Simulation summary

pyrochlore gadolinium titanate / r2SCAN meta-GGA / largest on-site spin moment (sphere-integrated): 6.82 μ_B / mean spin splitting ⟨ΔE$_{s}$⟩ of the filled bands (topmost 1 eV): 0.027 eV / mean spin-splitting energy over the first 1 eV of the unoccupied bands: 0.007 eV; vs observed: ordered moment 1.9 μB (pyrochlore, for Gd, 0.25 K, less ordered Gd sublattice (1/4 of sites), 4-k model, neutron diffraction)
Y$_{3}$Co$_{3}$In (Cmcm, No. 63) / r2SCAN meta-GGA / largest on-site spin moment (sphere-integrated): 1.39 μ_B
V$_{2}$O(BO$_{3}$) (P2$_{1}$/c, No. 14) / r²SCAN+U / largest on-site spin moment (sphere-integrated): 1.88 μ_B / energy of the most stable non-altermagnetic spin configuration with respect to the most stable altermagnetic one: -12 meV per magnetic atom
Na2AgMgF6 (P21/c) / r2SCAN meta-GGA / largest on-site spin moment (sphere-integrated): 0.59 μ_B / energy of the most stable non-altermagnetic spin configuration with respect to the most stable altermagnetic one: -1.2 meV per magnetic atom
ZnFeAs$_{2}$O$_{7}$ (P2$_{1}$/c, No. 14) / r²SCAN+U / largest on-site spin moment (sphere-integrated): 3.37 μ_B / energy of the most stable non-altermagnetic spin configuration with respect to the most stable altermagnetic one: -0.9 meV per magnetic atom
LiMnO(PO$_{4}$) (P$\bar{1}$, No. 2) / r²SCAN+U / largest on-site spin moment (sphere-integrated): 2.43 μ_B
Gd$_{3}$(BO$_{3}$)S$_{3}$ (P$\bar{1}$, No. 2) / r2SCAN meta-GGA / largest on-site spin moment (sphere-integrated): 6.92 μ_B
Zr$_{2}$VPd$_{4}$As$_{4}$ (Pm, No. 6) / r2SCAN meta-GGA / largest on-site spin moment (sphere-integrated): 1.75 μ_B
Co$_{5}$In$_{6}$ (Immm, No. 71) / r2SCAN meta-GGA / largest on-site spin moment (sphere-integrated): 1.34 μ_B
Ru(Se$_{2}$O$_{5}$)(SeO$_{4}$) (Cc, No. 9) / r2SCAN meta-GGA / largest on-site spin moment (sphere-integrated): 1.07 μ_B / mean spin splitting ⟨ΔE$_{s}$⟩ of the filled bands (topmost 1 eV): 0.047 eV / mean spin-splitting energy over the first 1 eV of the unoccupied bands: 0.035 eV / energy of the most stable non-altermagnetic spin configuration with respect to the most stable altermagnetic one: 0.5 meV per magnetic atom
RbFeCl₄ (No. 62) / r²SCAN+U+rVV10 / largest on-site spin moment (sphere-integrated): 3.90 μ_B / energy of the most stable non-altermagnetic spin configuration with respect to the most stable altermagnetic one: -1.2 meV per magnetic atom
LiCoMnO4 (Imma) / r²SCAN+U / largest on-site spin moment (sphere-integrated): 2.66 μ_B / energy of the most stable non-altermagnetic spin configuration with respect to the most stable altermagnetic one: -12 meV per magnetic atom
Cs2Li2CoO4 (P-1) / r²SCAN+U / largest on-site spin moment (sphere-integrated): 2.95 μ_B
Li$_{3}$RuO$_{4}$ (P2/c, No. 13) / r2SCAN meta-GGA / largest on-site spin moment (sphere-integrated): 1.44 μ_B
V$_{2}$Sb (I4/mmm, No. 139) / r2SCAN meta-GGA / largest on-site spin moment (sphere-integrated): 1.80 μ_B / energy of the most stable non-altermagnetic spin configuration with respect to the most stable altermagnetic one: -95 meV per magnetic atom
NiFeTe$_{2}$ (P$\bar{4}$m2, No. 115) / r²SCAN+rVV10 / largest on-site spin moment (sphere-integrated): 3.03 μ_B
Cs$_{2}$PbNpS$_{4}$ (P2/m, No. 10) / r²SCAN+rVV10 / largest on-site spin moment (sphere-integrated): 2.96 μ_B
Ba$_{2}$Fe(BO$_{3}$)$_{2}$ (P$\bar{1}$, No. 2) / r²SCAN+U / largest on-site spin moment (sphere-integrated): 3.45 μ_B
MgCo$_{2}$F$_{6}$ (R3, No. 146) / r²SCAN+U / largest on-site spin moment (sphere-integrated): 2.65 μ_B
MnPd$_{4}$Pt$_{2}$ (P1, No. 1) / r2SCAN meta-GGA / largest on-site spin moment (sphere-integrated): 4.19 μ_B
TlCuRhCl6 (C2) / r²SCAN+U+rVV10 / largest on-site spin moment (sphere-integrated): 0.58 μ_B
ZrV$_{4}$S$_{8}$ (P6$_{3}$/mmc, No. 194) / r2SCAN meta-GGA / largest on-site spin moment (sphere-integrated): 0.97 μ_B / energy of the most stable non-altermagnetic spin configuration with respect to the most stable altermagnetic one: -4.9 meV per magnetic atom
SrYSi$_{2}$ (Amm2, No. 38) / r2SCAN meta-GGA / largest on-site spin moment (sphere-integrated): 0.12 μ_B
KNaTcBr$_{6}$ (P$\bar{3}$1c, No. 163) / r²SCAN+rVV10 / largest on-site spin moment (sphere-integrated): 2.20 μ_B